Calculated properties

formula  symmetry  case  theory  remark  result
BaCa2Ta2O8  R3m, #160  -  r2SCAN  -  mean electron mass 0.47 m_e
PbAl2ZrO6  P-3m1  -  B1WC  -  calculated smallest direct gap 2.436 eV
Ni3Bi  Fmmm, #69  -  vdW-DF3-opt2  -  density of states within about 0.4 eV of the Fermi level 1.036 states/eV per atom
Sr4Te3  R-3m, #166  under 2 GPa pressure  r2SCAN  -  change in volume -6.309 %
Be3Hg3S4Se2  P3m1  -  r2SCAN  without LO-TO splitting  top optical phonon 630 cm-1
Cs2SnCl5I  I4mm, #107  -  PBEsol+D3  -  volume 32.8 Å³/atom
YRuCu  Imma  -  HISS  -  density of states within about 0.2 eV of the Fermi level 0.425 states/eV per atom
ZnHfS3  R-3c, #167  -  r2SCAN  -  energy of formation -1.33 eV/atom
ScZr3  P4/mmm, #123  -  HSE12  -  density of states within about 0.2 eV of the Fermi level 0.882 states/eV per atom; mean Fermi velocity 3.211 10⁵ m/s
Cu2ZnBr4  P-42m, #111  -  HISS  -  calculated smallest direct gap 3.462 eV; hole mass (harmonic mean over directions) 0.961 m_e; shear modulus (Hill average) 11.14 GPa; Young's modulus (Hill average) 28.89 GPa; elastic constant C11 32.21 GPa; elastic constant C12 16.75 GPa
NaIn2I3  Immm, #71  -  PBEsol  -  hole mass (harmonic mean over directions) 0.411 m_e; shear modulus (Hill average) 6.37 GPa; Young's modulus (Hill average) 17.05 GPa; Poisson's ratio (Hill average) 0.338; longitudinal speed of sound in a polycrystal 2.361 km/s
Ba2ZrFeO6  Fm-3m, #225  -  PBEsol  doubtful  longitudinal speed of sound in a polycrystal 6.838 km/s; transverse speed of sound in a polycrystal 3.950 km/s; elastic Debye temperature 559.5 K